r²SCAN molecular dynamics run on Si(110):H (one H per top Si atom) plus 9.6 nm⁻² of extra H, recoil ejection of SiH3 from the surface, individual trajectory after a 8.292 eV surface-normal kick toward the vacuum on SiH3 as a whole, linked to the slab by 1 Si–Si bond, its Si located 2.44 Å below the uppermost atom, 1.25 nm² cell at 0 K finished: rise of the SiH3 (at 53.9 fs) = 3.52 Å, rise of the SiH3 (at 62.84 fs) = 4.04 Å, rise of the SiH3 (at 71.94 fs) = 4.54 Å, rise of the SiH3 (at 82.04 fs) = 5.05 Å, rise of the SiH3 (at 92.64 fs) = 5.53 Å, rise of the SiH3 (at 104.45 fs) = 6.02 Å